| Crystal | Space group | Functional | Result |
|---|---|---|---|
| Ac5Ru2O12 | C2/m, #12 | DFT (r2SCAN) | electron effective mass along the b axis 5.9 m₀ |
| Cs4Rb2ZnFeO5 | Cm, #8 | r2SCAN+U | [10−1]-direction electron mass 0.54 m₀; electron effective mass perpendicular to that direction 0.42 m₀ |
| C4H8Br4Si | P-421c | r2SCAN+rVV10 | conduction-band effective mass parallel to the ab plane 1.6 m₀; effective electron mass in the c direction 1.4 m₀ |
| Sr6CaHf(BO3)6 | R-3, #148 | DFT (r2SCAN) | conduction-band effective mass parallel to the ab plane 1.0 m₀; effective electron mass in the c direction 1.3 m₀ |